Calculated properties

When a free-standing (101) film of 8 cation layers cut from polar orthorhombic (Pca21) Hf0.5Zr0.5O2 (polar axis c, Hf and Zr in alternate planes, with 3 HCl taken up on each face per 37 Å² cell) is calculated with r²SCAN+rVV10 (remark: not checked against measurements; it may have no barrier to the lower form; only metastable), the d_7,8 (cation layers numbered from the P+ surface) is 1.916 Å.

When a Zn atom (bonded to 4 O at 1.97 to 2.00 Å) in amorphous indium-zinc oxide (1:2 In:Zn) (quenched sample no. 3, free of defects) is calculated with HSE06 on r²SCAN geometries (remark: such values missed their lab check; a learned potential made the glass), the zinc-67 quadrupolar coupling C_Q is -16.3 MHz.

When the reaction H(surface) + 1/2 F2(g) → F(surface) + 1/2 H2(g) on Ge(100)(2×1)-H (one H atop each dimer atom) with 0.8 F per nm² substituted for H (cell area 1.28 nm²) is calculated with HSE06//r²SCAN+rVV10 (remark: r2SCAN+rVV10 missed its lab check on metals), the mean energy change of the reaction on going from zero to this coverage is -3.11 eV.

We ran PBE0-D3(BJ) on r²SCAN+rVV10 geometries on the reaction Si-Si + HCl → Si-Cl + H-Si of one molecule with one Si-Si bond in a-SiO_x with x = 1.5 (simulation cell: Si44O66) (one scissile bond of 2.38 Å chosen for a low-energy transition state, 3 O and 1 Si around the attacked Si, 2 O and 2 Si around the leaving Si at 108°, 108° and 115° to the scissile bond) (remark: barely checked against measurements; the glass is a bond-switching model; other bonds change too; probably about 0.2 eV too low, to judge by coupled cluster on molecules; the highest of 2 saddles) and found that its saddle-point energy (isolated molecule + pristine glass taken as zero) is 0.94 eV and its E_act with respect to the molecule's most favorable state next to the bond is 1.31 eV.

We ran r2SCAN on cubic rhodium aluminide (RhAl) in Pm-3m (shear plane (110), shear direction [001], remaining stresses zero) and found that its change in volume when sheared to 1.4% strain is 0.0 %, its change in volume when sheared to 3.5% strain is 0.1 %, its change in volume when sheared to 7% strain is 0.4 %, its change in volume when sheared to 10.5% strain is 0.8 %, its change in volume when sheared to 14% strain is 1.4 % and its change in volume when sheared to 17.5% strain is 2.1 %.

We ran PBEsol on HSE06 geometries on In on P's site in zinc-blende InP in F-43m (charge +3, spin 1/2, about Cs symmetry, nucleus: P with 4 In at 2.49 to 2.57 Å, 4.51 Å from the atom with the most spin, mean of 2 alike) (remark: this charge is never the stable one; the isotropic part lacks core polarization; in a test radical the isotropic part was over 25% off the all-electron value) and found that its A_iso(³¹P) is 32.9 MHz and its b(³¹P) (A∥ = a + 2b) is 17.3 MHz.

When an O atom (bonded to 1 In, 1 Ga and 1 Zn; 2.08 Å from the defect) at interstitial H (charge -1; as a hydroxyl; nearest metals In at 2.7 Å, Zn at 2.7 Å, Ga at 2.8 Å, Zn at 2.8 Å and Zn at 3.3 Å) in amorphous mixed oxide of indium, gallium and zinc in the atomic proportions 5:1:6 is calculated with r2SCAN (remark: such values missed their lab check; a learned potential made the glass; it may ionize in a larger cell; metals trap two of the electrons, and in HSE06 such forms are almost never as stable as charge +1), the NQCC C_Q for ¹⁷O is 4.30 MHz and the electric field gradient asymmetry parameter is 0.52.

When Zr on Si's site near Si on Co's site in CoSi2 in Fm-3m is calculated with r2SCAN, the displacement of the Zr atom from the nearest ideal Si lattice site is 0.09 Å.

We ran HSE06 ΔSCF on a Si atom (bonded to 2 O at 1.64 to 1.68 Å, 1 C at 1.94 Å and 1 Si at 2.52 Å; 1.5 Å from the defect's centre; 0.9 Å into the amorphous SiO2 from the interface) at an O vacancy (charge 0; 2.2 Å into the amorphous SiO2 from the interface) in a stack of SiO2 on (11-20) 4H-SiC (remark: atoms' shifts narrowly missed their lab check; one small model of the interface; the frozen core made Si's shifts 12% too large in test molecules; includes this model's interface dipole) and found that its Si 2p XPS peak shift toward higher binding energy relative to the mean line inside defect-free 4H-SiC is 1.17 eV.

We ran r2SCAN on an O atom (bonded to 1 In, 1 Ga and 1 Zn; to 1 In, 1 Ga and 2 Zn without the defect; 3.56 Å from the defect) at an O vacancy (charge +2; the missing O was bonded to 1 Ga and 3 Zn; nearest metals Zn at 2.1 Å, Zn at 2.3 Å, Ga at 2.9 Å, Zn at 2.9 Å and Zn at 3.4 Å) in amorphous In-Ga-Zn oxide (In:Ga:Zn = 1:1:2) (remark: such values missed their lab check; a learned potential made the glass) and found that its NQCC C_Q for ¹⁷O is 6.17 MHz and its electric field gradient asymmetry parameter is 0.29.

When a single In adatom on clean RuAl(110) is calculated with RPBE (remark: the same calculation in r2SCAN+rVV10 missed its lab check on barriers), the ΔE_hop, easy direction is 0.229 eV and the adatom migration barrier for hopping in the second most favorable direction is 0.544 eV.

When O2 on Cl-precovered Rh(211) (5.6 Cl/nm²) (A = 1.07 nm²) is calculated with r²SCAN+rVV10//rev-vdW-DF2 (remark: the same calculation in rev-vdW-DF2 missed its lab check on clean surfaces; an adsorbed state may be short-lived; the slab's lower magnetic state isn't used), the adsorption energy E_ads (negative = bound) is -1.11 eV.

We ran G₀W₀@r²SCAN + r²SCAN relaxation energies on the Ta interstitial (Ta_i) in YAG garnet (remark: a lower state may be missing; spin-orbit coupling matters here, and is left out; less sure for a partly filled d or f shell; a charge may not be stable; the host's gap may be too narrow; not converged with the cell's size; not checked against measurements) and found that its transition level ε(-/0) measured from the VBM is 6.53 eV.

We ran CCSD(T)//ωB97X-D3(BJ) on Rh(NH2)2Cl + NH3 → Rh(NH2)3 + HCl (gas-phase protonolysis) (remark: the same calculation in ωB97M-V missed its lab check on activation energies; DFT didn't confirm the whole path; the saddle lies below the separated products; part of the path wasn't followed, so the barrier may be higher; its basis overbinds saddles with such heavy atoms, so the barrier is probably too low) and found that its enthalpy of the singlet transition state relative to the separated reactants at 298 K is 45.7 kJ/mol.

When a Ga atom (bonded to 3 N at 1.95 to 2.00 Å; 1.9 Å from the defect's centre; 6.1 Å into the GaN from the interface at the Ga face (0001) of GaN) at an N vacancy (charge 0; spin moment 1 μB; 6.2 Å into the GaN from the interface at the N face (000-1) of GaN) in a stack of epitaxial Al0.25Ga0.75N constrained to the in-plane lattice of its GaN(0001) substrate is calculated with r²SCAN ΔSCF on HSE06 geometries (remark: atoms' shifts narrowly missed their lab check; one small model of the interface; the alloy is an ordered stand-in; the mean of any spin-split line), the Ga 2p core-level shift relative to the mean binding energy inside defect-free GaN is -0.25 eV.

When gaseous Cu(OtBu) (name: (tert-butoxo)copper) is calculated with binary-encounter-Bethe (BEB) theory on G0W0 levels//ωB97X-D3(BJ) (remark: not checked against measurements), the electron-impact total ionization cross section (TICS) at 10 eV is 0.255 Å², the electron-impact total ionization cross section (TICS) at 12 eV is 0.822 Å², the electron-impact total ionization cross section (TICS) at 15 eV is 2.52 Å², the electron-impact total ionization cross section (TICS) at 20 eV is 6.15 Å², the electron-impact total ionization cross section (TICS) at 30 eV is 11.4 Å² and the electron-impact total ionization cross section (TICS) at 50 eV is 16.1 Å².

When the aqueous cleavage of the Si-N bond of Si(NH2)3-NHSiH3 (a cluster model of silicon nitride) by HF with H3PO4 (3 further explicit waters, etchant at 1 mol/L, its parts already together, associative path) is calculated with ωB97M-V/C-PCM//B3LYP-D4 (remark: this method missed its lab check; the change with temperature is unreliable; probably overstates the barrier, as another protonated group would leave first; a deeper minimum may come first, from which it would be higher; ωB97M-V's Si-N barriers are far below those from measured etch rates), the log10 of the per-bond transition state theory rate in s⁻¹ at 80 °C with 1 M preformed etchant complex is 3.0 and the log10 of the per-bond transition state theory rate in s⁻¹ at 160 °C with 1 M preformed etchant complex is 4.9.

We ran a mean-field microkinetic model on RPBE//rev-vdW-DF2 (worse than guessing on published processes) on Ti(CH3)Cl3/SiH4/H2 thermal ALD of TiSi2 on Si/Ti-terminated C54-TiSi2(131) (a < b < c axes) (doses: 10 Pa for 2 s then 100 Pa for 10 s then 100 Pa for 10 s, with 5 s purges) (remark: this model missed its lab check; growth from the precursor alone may be false; the model has no sink for the precursor's carbon, so any that stays limits growth; some by-products' volatility is assumed; saturation is unsure, as dense layers rebuild the surface; no growth of TiSi2, with solid SiC favoured; that may be false, as this functional puts deposition too far uphill) and found that its net Si atom uptake per ALD cycle at 100 °C is 0.00 atoms/nm², its net Ti atom uptake per ALD cycle at 100 °C is 0.00 atoms/nm², its net Si atom uptake per ALD cycle at 200 °C is 0.0092 atoms/nm² and its net Ti atom uptake per ALD cycle at 200 °C is 0.00 atoms/nm².

When Sn on Ga's site next to a vacancy of Ga in wurtzite GaN in P63mc (charge 0, spin 1, about Cs symmetry, nucleus: Ga with 4 N at 1.92 to 1.95 Å, 1.93 Å from the atom with the most spin, mean of 2 alike) is calculated with r²SCAN on HSE06 geometries (remark: the isotropic part lacks core polarization; in a test radical the isotropic part was over 25% off the all-electron value), the isotropic hyperfine parameter a(⁶⁹Ga) is -51.0 MHz and the Ga-69 dipolar hyperfine constant A_dip (A∥ = A_iso + 2A_dip) is 1.59 MHz.

When the HBr–MoSi2(110) adsorption system (tetragonal substrate, molybdenum/silicon surface termination) is calculated with optB88-vdW//rev-vdW-DF2 (remark: the same calculation in rev-vdW-DF2 missed its lab check), the adsorption energy E_ads (negative = bound) is -0.61 eV.

We ran r²SCAN on HSE06 geometries on Tc on the Al site (TcAl) in corundum (alumina) (charge +3, spin 1/2, about C1 symmetry, nucleus: Al with 6 O at 1.81 to 2.08 Å, 3.61 Å from the atom with the most spin) (remark: the isotropic part lacks core polarization) and found that its ²⁷Al isotropic hyperfine coupling constant is 6.50 MHz and its ²⁷Al anisotropic hyperfine constant b (A∥ = a + 2b) is 1.30 MHz.

We ran transition-state theory on r²SCAN+rVV10 on the reaction Si-O + HCl → Si-Cl + H-O of one molecule with one Si-O bond in borophosphosilicate glass with three B and two P to 14 Si (modelled as Si28B6P4O75) (at one 1.6 Å bond picked for a low product, with the attacked Si bonded to 4 O, and the leaving O to 1 B and 1 Si at an angle of 140° to the bond) (remark: not checked against measurements; the glass is a bond-switching model; may be several orders of magnitude too high; rough, as the saddle's unstable mode wasn't resolved; no tunnelling or back reaction) and found that its log₁₀ of the elementary-step rate constant in s⁻¹ once the molecule has reached the bond, at 25 °C is -21.0 and its log10 of the reaction rate per bond in s⁻¹ at 25 °C, in equilibrium with the gas at 1 bar is -21.8.

When HCHO* → HCO* + H* on EtCp-precovered Mo(110) (2.3 EtCp/nm²) (A = 1.75 nm²) is calculated with optB88-vdW//rev-vdW-DF2 (remark: the same calculation in rev-vdW-DF2 missed its lab check on clean surfaces' barriers), the barrier height from the adsorbed reactant to the transition state is 0.71 eV and the Ea,rev (from separately adsorbed products) is 1.05 eV.

When a Ga atom (with a share of the trapped electrons; neighbours O at 1.90, 1.90 and 1.91 Å; nearest metal Ga at 2.41 Å; 1.65 Å from the defect) at an O vacancy holding one H (charge -1; as H on metal; the missing O was bonded to 3 Ga; nearest metals Ga at 1.7 Å, Ga at 1.7 Å, Ga at 2.0 Å, Ga at 3.3 Å and Ga at 3.3 Å) in amorphous Ga2O3 (a-Ga2O3) is calculated with LAK ΔSCF on r²SCAN geometries (remark: not checked against measurements; a learned potential made the glass; metals trap two of the electrons; without the cell's charged background, about 0.2 eV higher per unit of positive charge), the EB(Ga 2p) − ⟨EB(Ga 2p, defect-free film)⟩ is -1.09 eV.